First-principles data

the gas-phase dissociative electron attachment e⁻ + NEtMe → NEt⁻ + CH3 (parent molecule: ethylmethylaminyl radical) was studied in CCSD(T)//ωB97X-D3(BJ) (remark: not checked against measurements; spin-contaminated), where its thermochemical threshold energy at 0 K equals 2.88 eV.

O-deficient, Eu-doped monoclinic Hf₀.₅Zr₀.₅O₂ (P21/c), 18.8% of cation sites holding Eu and 4.69% of O sites empty for charge neutrality (unstressed, disorder represented by a single Hf₁₃Zr₁₃Eu₆O₆₁ quasirandom cell) was studied in r2SCAN+rVV10, where its mean Born effective charge of Eu equals 3.97 e, its mean Born effective charge of Hf equals 5.14 e, its mean Born effective charge of Zr equals 5.13 e and its mean Born effective charge of O equals -2.58 e.

cyclo[C(CHCH₂)CHCHCHCHCH]* + O* → cyclo[C(CHCH)CHCHCHCHCH]* + OH* on Ru(101̄5) was studied in rev-vdW-DF2 (remark: this method missed its lab check), where its activation barrier from the separately adsorbed reactants equals 1.56 eV.

SiF₂* on Si-terminated t-WSi₂(112) was studied in detailed balance with unit sticking on r2SCAN+rVV10//rev-vdW-DF2 (remark: the same calculation in rev-vdW-DF2 missed its lab check on binding energies), where its log10 of the desorption rate constant in s⁻¹ (200 °C) equals -6.8, its log10 of the desorption rate constant in s⁻¹ (300 °C) equals -2.7 and its log10 of the desorption rate constant in s⁻¹ (400 °C) equals 0.2.

Within RPBE//r2SCAN+rVV10, the etch step (*N)2SiF2 + NH3(g) → (*N)SiF2(NH2) + *NH (NH3 breaking the Si-N back bond; once the site has reacted with 1 HF; the site also has a dative bond to *NH2) on beta-Si₃N₄ (0001) surface bearing 6.0 NH₂ and 6.0 NH per nm² (1.50 nm^2 surface supercell) (remark: not checked against measurements) is found to have an adsorption energy before reaction (negative if bound) of -0.10 eV.

Within LAK ΔSCF on r2SCAN geometries, an O atom (neighbours Ga at 1.85 Å (which has 4 O), Zn at 1.98 Å (5 O), In at 2.07 Å (4 O)) in a-InGaZnO (In:Ga:Zn = 2:3:1) (defect-free, melt-quenched sample 2) (remark: not checked against measurements; a learned potential made the glass) is found to have a core-level O 1s binding-energy shift (relative to its element's mean in the defect-free film) of 0.66 eV.

a 2-atom Ru cluster on α-cristobalite SiO2(101) with 4.9 F per nm² (unreacted with the surface) was studied in DFT (PBEsol) (remark: the same calculation in r2SCAN+rVV10 missed its lab check; rests on an intact structure that is metastable against reacting with the surface), where its energy of the heaped or upright form less the flat-lying form equals -0.01 eV.

Within r2SCAN+rVV10, the reaction B-O + H2O → B-OH + H-O of one molecule with one B-O bond in BPSG dielectric containing three boron and two phosphorus atoms per 14 silicon atoms (represented by Si₂₈B₆P₄O₇₅) (post-reaction structure for one representative 1.35 Å bond, target B linked to 3 O, leaving-group O linked to 1 B and 1 Si at 142° to that bond) (remark: the glass is a bond-switching model) is found to have a Bader charge of the attacked B of 2.42 e, a Bader charge of the leaving O of -1.46 e, a Bader charge of the molecule's O of -1.44 e and a Bader charge of the transferred H of 0.66 e.

interstitial H near the interface of amorphous ZrO2 on amorphous SiO2 (4.6 Å into the amorphous ZrO2 from interface 1, bonded to 1 O at charge +1, bonded to 3 Zr at charge -1) was studied in r2SCAN meta-GGA (remark: one site in one model; the glass itself may hold the carrier; its depth differs with its charge; the same calculation in HSE06 missed its lab check), where its transition level above valence band of amorphous ZrO2 (+1/-1) equals 3.18 eV.

HCl adsorbed on bare anatase TiO2(001) (coverage 0.78 per nm², reacted: split into Cl (on Ti) and H (on O), 1 Cl-H bond opened) was studied in RPBE-D3//r2SCAN+rVV10 (remark: not checked against measurements; the real surface's reconstruction is left out; other products may be lower), where its reactive adsorption energy from the gas (negative if exothermic) equals -1.95 eV.

the loss of one H atom from adsorbed CH₂NHC to the Ir(111) surface, leaving CHNHC* and H* was studied in optB88-vdW//rev-vdW-DF2 (remark: the same calculation in rev-vdW-DF2 missed its lab check), where its activation barrier from the adsorbed reactant equals 0.82 eV.

Within harmonic transition-state theory on rev-vdW-DF2, the reaction MoCp2* → Mo(Cp)* + (Cp)* on Mo/N-terminated β-Mo2N(001) (remark: this method missed its lab check on barriers) is found to have a log10 of the forward rate constant in s⁻¹ (200 °C) of 9.0, a log10 of the forward rate constant in s⁻¹ (300 °C) of 9.9, a log10 of the forward rate constant in s⁻¹ (400 °C) of 10.6 and a log10 of the backward rate constant in s⁻¹ (300 °C, per site at unit coverages) of 9.5.

Within r2SCAN meta-GGA, interstitial N in RhAl in Pm-3m (under 1 bar of N2, if no compound forms) (remark: not checked against measurements) is found to have a log10 of the solubility in N atoms per host atom (100 °C) of -44.1, a log10 of the solubility in N atoms per host atom (400 °C) of -26.2 and a log10 of the solubility in N atoms per host atom (800 °C) of -17.8.

SbOCl⁺ formation from gas-phase SbO₂Cl (e⁻ + SbO₂Cl → SbOCl⁺ + O + 2e⁻) was studied in PBE0-D3(BJ)//ωB97X-D3(BJ) (remark: not checked against measurements), where its thermochemical threshold energy at 0 K equals 11.92 eV.

Within r2SCAN meta-GGA, an O vacancy near the interface of SiO2 on Si(001) (model 2) (1.4 Å into the Si from interface 1, total charge 0, reaction: Si-Si + H2 → Si-H + H-Si) (remark: one path at one site in one model; may include a change elsewhere in the stack; the reactants have a lower arrangement; only H's modes are counted; not checked against measurements) is found to have a zero-point correction to the forward barrier (with hydrogen) of -0.035 eV, a zero-point correction to the forward barrier (with deuterium) of -0.025 eV, a zero-point correction to the reverse barrier (with hydrogen) of -0.098 eV, a zero-point correction to the reverse barrier (with deuterium) of -0.069 eV, a zero-point correction to the reaction energy (with hydrogen) of 0.063 eV and a zero-point correction to the reaction energy (with deuterium) of 0.045 eV.

Within LAK on r2SCAN geometries, an O atom (bonded to 3 In; 2.87 Å from the defect) at interstitial H (charge -1; as a hydroxyl; nearest metals In at 2.5 Å, Zn at 2.5 Å, In at 2.8 Å, Ga at 2.9 Å and In at 3.0 Å) in low-density a-InGaZnO₄ model with ρ = 4.75 g·cm⁻³ (remark: such values missed their lab check; a learned potential made the glass; metals trap two of the electrons, and in HSE06 such forms are almost never as stable as charge +1) is found to have a quadrupole coupling C_Q of ¹⁷O of 4.92 MHz.

Within r2SCAN meta-GGA, the L12 Al3Sc(111) / 7 atomic planes of N-terminated rock-salt TaN(111) / L12 Al3Sc(111) junction (bottom-up layer order, 4:13:4 surface meshes in the common cell, largest strain 2.1%, in-plane misorientation of close-packed rows 14° between layers 1 and 2 and 14° between layers 2 and 3, crystal axes of the two leads aligned) (remark: an idealized interface) is found to have an interlayer spacing (between the TaN and the upper Al3Sc) of 1.53 Å, a shortest N-Al distance (between the TaN and the upper Al3Sc) of 1.84 Å, a shortest N-Sc distance (between the TaN and the upper Al3Sc) of 2.13 Å, a shortest Ta-Al distance (between the TaN and the upper Al3Sc) of 2.89 Å and a shortest Ta-Sc distance (between the TaN and the upper Al3Sc) of 3.00 Å.

a Pca2_1 ZrO₂ (111) slab in vacuum (5 cation layers) (polar c axis, -1.5% in-plane biaxial strain, 1 OH⁻ on the P+ face and 1 H⁺ on the P− face per 44 Å²) was studied in LDA on r2SCAN+rVV10 geometries (remark: not checked against measurements), where its surface energy (mean of both faces, relative to the equally strained crystal and free H2O at 0 K) equals 1.01 J/m2, its energy relative to the bulk monoclinic (P21/c) phase without strain and free H2O at 0 K equals 314.5 meV per cation, its energy of the equally strained crystal that it was cut from relative to the bulk monoclinic (P21/c) phase without strain equals 34.3 meV per cation and its energy change from the bare film (per pair of charges put on the faces, taking up H2O, negative if favorable) equals -2.730 eV.

Within RPBE on r2SCAN geometries, vacancy-assisted Ru migration in trigonal CW₂ in P3̄1m (on the W sublattice, in a pair with one W vacancy) (remark: not checked against measurements; activation energies built on it missed their lab check) is found to have a migration barrier (along [001]) of 2.94 eV, a upper bound on the migration barrier (in all three dimensions) of 3.11 eV and a top of the highest hop in which the guest moves (above the lowest guest-vacancy pair) of 2.33 eV.

SiFI adsorbed on Si-terminated IrSi(011) (axes b < a < c) was studied in rev-vdW-DF2 (remark: this method missed its lab check), where its formation energy (against HF(g), SiH4(g), HI(g) and H2(g)) equals -3.70 eV.

The N-vacancy pair (NO–VGa) in β-Ga₂O₃ in C2/m (charge +3, spin 1/2, on the Ga site with 4 O at a mean 1.84 Å and the O site with 3 Ga at a mean 1.91 Å, about Cs symmetry, nucleus: O with 1 N at 1.33 Å and 1 Ga at 1.98 Å, 1.33 Å from the atom with the most spin, mean of 2 alike) was studied in DD-PBE0 on HSE06 geometries, where its isotropic ¹⁷O hyperfine coupling a equals -26.8 MHz, its axial ¹⁷O hyperfine coupling b (A∥ = a + 2b) equals -30.2 MHz, its quadrupole coupling eQVzz/h of ¹⁷O equals -14.8 MHz and its net spin on the atom (in its Voronoi cell) equals 0.152 electrons.

Within r2SCAN meta-GGA, an O atom (bonded to 3 In and 1 Zn; to 2 In and 2 Zn without the defect; 3.84 Å from the defect) at interstitial H (charge +1; as a hydroxyl; nearest metals Zn at 2.5 Å, Zn at 2.5 Å, In at 2.7 Å, In at 2.9 Å and Zn at 3.1 Å) in amorphous In-Zn oxide (In:Zn = 1:2) (remark: such values missed their lab check; a learned potential made the glass; includes a lasting rearrangement of the glass) is found to have a quadrupole coupling C_Q of ¹⁷O of 2.93 MHz and a field-gradient asymmetry η of 0.25.

an isolated system of two neutral copper atoms (lowest-energy state found, zero impact parameter, as a function of c.m. collision energy) was studied in scalar-relativistic r2SCAN (remark: not checked against measurements), where its distance of closest approach (at 1000 eV) equals 0.537 Å and its distance of closest approach (at 3000 eV) equals 0.3831 Å.

the surface reaction Ti(N(CH₃)₂)2Cl₂(ads) + AlI₃(ads) → Ti(N(CH₃)₂)2Cl(ads) + AlClI₃(ads) on aluminum-terminated γ-TiAl(110) was studied in harmonic transition-state theory on r2SCAN+rVV10//rev-vdW-DF2 (remark: the same calculation in rev-vdW-DF2 missed its lab check on barriers; a bond is so stretched that an adsorbate may be little more than its pieces; only an estimate, as no saddle converged; the slab's lower magnetic state isn't used; a reactant or product has no intact minimum), where its log10 of the backward rate constant in s⁻¹ (300 °C, per site at unit coverages) equals 1.4.

Within binary-encounter-Bethe (BEB) theory on Hartree-Fock orbitals with an ωB97M-V threshold, gaseous TiFCl (name: chlorofluorotitanium) (remark: not checked against measurements; Hartree-Fock's electronic state may differ from DFT's) is found to have a peak total electron-impact ionization cross section of 7.45 Å² and an electron energy at the peak of the ionization cross section of 82 eV.

A surface Al atom (bonded to 6 Ni and 2 Al, and to N of the adsorbate; 0.3 Å above the adsorbate-free surface's top heavy atom) beside intact adsorbed HNEt2 on bare, unpassivated (110) NiAl (areal coverage of 1.08 per square nanometer) was studied in PBEsol ΔSCF on r2SCAN+rVV10 geometries (remark: its lab check passed, but had no case like this; its calibration, in a metal, may not carry over), where its core-level Al 2p3/2 binding energy (from the Fermi level, calibrated to one measured line) equals 72.76 eV.

Within PBEsol on rescaled r2SCAN geometries, a neutral vacancy on the C sublattice (VC) in cubic CHf in Fm3̄m (referenced to elemental C) (remark: not checked against measurements) is found to have a defect formation energy of 1.21 eV.

a (111) slab in vacuum with 5 cation layers cut from bulk rhombohedral HfO₂ (space group R3) (indexed on a 5.1 × 5.1 × 5.1 Å cell, 1×2 cell, with 1 × (O²⁻ added on the positive face and O²⁻ taken off on the negative face) per 88 Å² cell, faces named by its polarization as cut) was studied in r2SCAN+rVV10 (remark: not checked against measurements; the film left that phase as it relaxed, and what it became depends on the search), where its mean bond length of O bound to 2 cations (at the polarization's negative face) equals 2.00 Å, its mean Bader charge of O bound to 2 cations (at the polarization's negative face) equals -1.27 e, its mean bond length of O bound to 3 cations (at the polarization's negative face) equals 2.14 Å, its mean Bader charge of O bound to 3 cations (at the polarization's negative face) equals -1.33 e, its mean bond length of O bound to 4 cations (at the polarization's negative face) equals 2.17 Å and its mean Bader charge of O bound to 4 cations (at the polarization's negative face) equals -1.34 e.

Within rev-vdW-DF2//r2SCAN+rVV10, HfCl4 adsorbed on a full inhibitor layer of ethanol (bound by EtOH → C2H5O* + ½ H2; 5.9 per nm²), less one molecule per cell, on clean molybdenum (110) surface (simulation cell cross-section 1.54 nm²) (remark: not checked against measurements; it binds more strongly between the inhibitors; its electronic state is in doubt; the reference layer relaxed to a lower form) is found to have a molecular adsorption energy (negative if bound) of -0.32 eV.

gaseous Zr(tBu)4 was studied in PBE0-D3(BJ), where its dipole moment equals 0.00 D, its HOMO energy equals -6.26 eV, its theoretical HOMO-LUMO gap equals 5.38 eV, its zero-point energy equals 1256.3 kJ/mol, its standard entropy at 298 K equals 704 J/(mol K) and its harmonic wavenumber of the strongest infrared band equals 2980 cm-1.

Within ωB97M-V/SMD//B3LYP-D4, the aqueous cleavage of the Ge-O bond of Ge(GeH3)3-OH (a cluster model of germanium) by H3PO4 (3 further explicit waters, etchant at 1 mol/L, associative path) (remark: this method missed its lab check; no saddle was found, so a constrained structure stands in for it) is found to have a Gibbs energy of the first transition state relative to the separated reactants (Ge-O forms, 25 °C) of 49.1 kJ/mol.

An In atom (bonded to 7 O; 3.95 Å from the defect) at an O vacancy holding one H (charge -1; as H on metal; the missing O was bonded to 3 In; nearest metals In at 1.9 Å, In at 2.2 Å, In at 2.4 Å, In at 2.5 Å and Ga at 3.6 Å) in a-InGaZnO (In:Ga:Zn = 5:1:6) was studied in r2SCAN meta-GGA (remark: not checked against measurements; a learned potential made the glass; it may ionize in a larger cell; metals trap two of the electrons, and in HSE06 such forms are almost never as stable as charge +1; includes a lasting rearrangement of the glass; without the cell's charged background, about 0.2 eV higher per unit of positive charge; with the core hole its sign may differ), where its initial-state In 1s binding-energy shift (relative to its element's mean in the defect-free film) equals 0.24 eV and its initial-state In 1s binding-energy shift (relative to the same atom without the defect) equals 0.04 eV.